DFT results

With MACE-MPA-0 (machine-learned potential), we obtain for RuCoSi₂ [P2₁, monoclinic] (remark: without LO-TO splitting) an ω_max(Γ) of 431 1/cm. Calculations on PtNi₃Al₄ [P4/mmm, tetragonal] with AM05 (remark: doubtful: it includes the strain energy of another functional's geometry) yield a formation enthalpy of -0.7 eV per atom. With MACE-MPA-0 (machine-learned potential), we obtain for LiTaO₃ (lithium tantalate) [R3, rhombohedral] (R3 site ordering, fraction of unlike pairs = 61%) a formation enthalpy of -2.7 eV per atom. Measurements on LiTaO3 (hexagonal, R3c) find a formation enthalpy of -1419.2 kJ/mol, or -2.9418 eV/atom (298 K). Calculations on CsRbAgInI6 [F-43m] with PBEsol yield a calculated band gap Eg of 0.0 eV.